First-principles data

Formula; Case; Theory; Shortest nonbonded distance from adsorbate W to surface O [Å]; Largest change in W-F bond length on adsorption [Å]
WF6 on the α-cristobalite SiO2(101) facet with 4.9 Si–H bonds per nm²; molecularly adsorbed at 0.61 per nm²; r²SCAN+rVV10; 3.84; 0.002